First-principles data

formula; space group; theory; result
BiLaLiH; P4/nmm, #129; DFT-r2SCAN; "electron density of states mass 1.2 m_e; effective density of conduction states at 300 K 3.3e+19 per cm³; distance to the next conduction band 0.31 eV; hole mass 0.29 m_e; hole density of states mass 0.34 m_e; effective density of valence states at 300 K 5e+18 per cm³"
CeUO4; R-3m; r2SCAN+U; "electron density of states mass 5.0 m_e; effective density of conduction states at 300 K 2.8e+20 per cm³; distance to the next conduction band of its spin 0.05 eV; hole mass 5.9 m_e; hole density of states mass 11 m_e; effective density of valence states at 300 K 9.1e+20 per cm³"